amorphous Al84Zr16 oxide by r2SCAN+rVV10 (remark: a learned potential made the glass) → mean Born effective charge of aluminum 2.84 e, mean Born effective charge of oxygen -1.98 e, mean Born effective charge of zirconium 4.63 e